Calculated properties

We ran rev-vdW-DF2 on magnesium aluminum telluride (MgAl2Te4) (space group P63mc) and found that its volume is 31.1 Å^3/atom.

We ran r²SCANh on LiMg23MnMo7N32 (space group Cm) and found that its volume is 12.6 Å^3/atom.

When barium strontium indium nitride (Ba2Sr2In2N) (space group I41/amd) is calculated with r²SCAN+rVV10, the volume is 31.5 Å^3/atom.

When GdGe28LiSe24Te6 (space group Pm) is calculated with r2SCAN, the volume is 24.8 Å^3/atom.

We ran r2SCAN on intermetallic Pd5AuSn2 (space group P4/mmm) and found that its volume is 16.4 Å^3/atom.

We ran r2SCAN on Cu3PSe3S (space group Pmn21) and found that its volume is 19.5 Å^3/atom.

When Ge2MnO6 (space group Pbcn) is calculated with r2SCAN, the volume is 9.1 Å^3/atom.

We ran r²SCAN+U on gold molybdenum oxide (Au4MoO5) (space group I-4) and found that its volume is 18.8 Å^3/atom.